Simulation summary

crystal  symmetry  case  theory  remark  result
VSiTe  P4/nmm  2D form, 1 layer  rVV10  -  mean density of states in a window of roughly ±0.2 eV centred on E_F 0.676 states/eV per atom
Mg5Au4Ge  P4/mmm  -  r²SCAN+SOC  doubtful  mean density of states in a window of roughly ±0.4 eV centred on E_F 0.259 states/eV per atom
LaPd6Te2  Cm  neutral Pd on the Te site (5-fold site), 36-atom cell  optB88-vdW  -  mean density of states in a window of roughly ±0.4 eV centred on E_F 0.539 states/eV per atom
Sc5AuAl4  P4/mmm  (110) surface, 7.1 Å film  HSE  -  calculated band-gap energy 0.00 eV
K2AlF6  -  film with its surfaces parallel to the (10-10) planes, about 10 Å thick (on the ordered crystal's own axes), with Na for the outermost K  HSE  -  electron work function 9.61 eV
ordered Hf0.5Ti0.5Te  P-62m  -  HSE  -  mean atomic volume 22.1 Å3/atom
Cs2RbMnO4  Imm2  -  GGA-PBEsol  doubtful  average electron effective mass 2.31 m₀
HgAl3GaSb4Te  Pm  -  GGA-PBEsol  -  directionally averaged hole effective mass (harmonic mean) 0.107 m₀; energy relative to the composition-weighted average of HgGa4Sb4Te and HgAl4Sb4Te in their R3m forms 0.431 meV/atom